Simulation summary

amorphous Sb56Te28Se16 | r²SCAN with HSE06's shift (remark: a learned potential made the glass; this method failed a lab check: Tauc gap, between like materials) | calculated Tauc gap 0.439 eV
amorphous Al55Hf45 oxynitride with 24% N | r²SCAN with HSE06's shift (remark: a learned potential made the glass) | calculated Tauc gap 4.117 eV | refractive index at 633 nm 2.044
amorphous Si39Al28Y25B8 oxynitride with 49% N | r²SCAN with HSE06's shift (remark: a learned potential made the glass) | calculated Tauc gap 4.594 eV | refractive index at 633 nm 1.924
amorphous Hf56Zr33La11 oxide | r²SCAN with HSE06's shift (remark: a learned potential made the glass) | calculated Tauc gap 5.281 eV | refractive index at 633 nm 2.135